First-principles data

Within r2SCAN meta-GGA, S at an interstitial site in orthorhombic MoN (space group Pnma) (alternative low-energy site, S kicks out a host N atom and occupies its site, coordinated by 6 Mo and 7 N, 0.08 Å from the nearest ideal N position, with host N displaced off-lattice) is found to have a S LVM energy (lowest of 3 modes, fixed host) of 52 meV, an energy quantum of the second-highest of the three localised sulfur vibrations with the host held fixed of 54 meV and a highest vibrational mode energy ħω of S (host atoms fixed) of 57 meV.